Compound & Space group & System & Functional & Remark & Result & experimental value \\
\hline
As4 O3 S3 & C2 & - & PBE+D3 & - & directionally averaged hole effective mass (harmonic mean) 1.679 m_0 & - \\
BaSrHf2O6 & P4/mmm & at 4.5 GPa & optB88-vdW & doubtful & directionally averaged hole effective mass (harmonic mean) 1.253 m_0 & - \\
Ta3NbO10 & Pm & - & r2SCAN+D3(BJ) & - & directionally averaged hole effective mass (harmonic mean) 2.051 m_0 & - \\
Li1 S6 Sb1 Ti2 & R3 & ε_[0001] = +0.75%, uniaxial & PBE & doubtful & directionally averaged hole effective mass (harmonic mean) 1.454 m_0 & - \\
Cd1 Mg1 O6 Sn2 & R3 & shear strain of +5.4% between the [11-20] and [0001] directions & PBE+D3(BJ) & doubtful & directionally averaged hole effective mass (harmonic mean) 2.282 m_0 & - \\
Al1 O4 Ta1 & Cmc2$_1$ & shear strain of +4.5% between the [001] and [010] directions & PBEsol & doubtful & directionally averaged hole effective mass (harmonic mean) 1.280 m_0 & - \\
ordered Sn$_{0.5}$Si$_{0.5}$O$_2$ & P2$_1$ & - & r2SCAN & - & directionally averaged hole effective mass (harmonic mean) 4.572 m_0 & - \\
O3 Pb1 Zr1 & Amm2 & ε_[010] = +2%, uniaxial & r2SCAN & - & directionally averaged hole effective mass (harmonic mean) 0.607 m_0; E(ε) − E(0) 3.283 meV per atom; applied uniaxial stress (σ > 0 for tension) 3.754 GPa & - \\
O9 Pb3 Sn1 Ti2 & Pm & (001) biaxial strain, ε$_∥$ = +2%, ε$_⊥$ = 0 & PBE+U & - & directionally averaged hole effective mass (harmonic mean) 0.665 m_0 & - \\
Bi1 Ge1 Sb1 Te4 & R-3m & P = 2 GPa & r2SCAN+rVV10 & - & directionally averaged hole effective mass (harmonic mean) 0.042 m_0 & - \\
Rb2K3Cl5 & C2/m & - & PBEsol & doubtful & directionally averaged hole effective mass (harmonic mean) 1.350 m_0 & - \\
gamma-Si$_3$N$_4$ & Fd-3m & ε$_{biax}$ = -0.8% in the (110) plane & r2SCAN+D3(BJ) & doubtful & directionally averaged hole effective mass (harmonic mean) 0.687 m_0 & - \\
ordered ZnS$_{0.5}$Se$_{0.5}$ & Cm & - & PBEsol & - & directionally averaged hole effective mass (harmonic mean) 0.363 m_0 & - \\
O2 Si1 & P6$_2$22 & shear strain of +3.6% between the [0001] and [11-20] directions & vdW-DF2 & doubtful & directionally averaged hole effective mass (harmonic mean) 2.362 m_0 & - \\
InGaS2 & - & sheet & RPBE & - & directionally averaged hole effective mass (harmonic mean) 2.864 m_0 & - \\
ZrHfSiO6 & P2 & +1.5% uniaxial strain along [010] & PBEsol & doubtful & directionally averaged hole effective mass (harmonic mean) 2.401 m_0 & - \\
B3 N1 P2 & Imm2 & ε$_{biax}$ = +3% in the (100) plane & GLLB-SC & - & directionally averaged hole effective mass (harmonic mean) 0.306 m_0 & - \\
C4 Pb1 Si3 & Amm2 & - & PBEsol & - & directionally averaged hole effective mass (harmonic mean) 0.375 m_0; polycrystalline shear modulus in the Voigt-Reuss-Hill approximation 128.1 GPa; modulus of elasticity (Hill average) 311.1 GPa & - \\
27R-SiC & - & ε_[11-20] = -1.6%, uniaxial & GFN1-xTB (tight binding) & - & directionally averaged hole effective mass (harmonic mean) 1.068 m_0 & unstrained SiC (alpha, wurtzite, P63mc): hole mass 1 m_e (300 K) \\
Al5P4As & I-4m2 & - & LAK & - & directionally averaged hole effective mass (harmonic mean) 0.408 m_0 & - \\
H2 K1 Li1 S2 & P-4m2 & P = 12 GPa & PBEsol & - & directionally averaged hole effective mass (harmonic mean) 1.148 m_0 & - \\
ZnGaAlO4 & R3m & +3.38% shear strain between [11-20] and [1-100] & PBEsol & doubtful & directionally averaged hole effective mass (harmonic mean) 1.241 m_0 & - \\
Lu2 S3 & R-3c & - & TPSS & doubtful: the result may have an error that comes from the set-up or the analysis & directionally averaged hole effective mass (harmonic mean) 0.464 m_0 & - \\
Al2 As6 In5 P1 & Imm2 & - & PBEsol & doubtful: the gap is so narrow that the bands may be inverted & directionally averaged hole effective mass (harmonic mean) 0.058 m_0 & - \\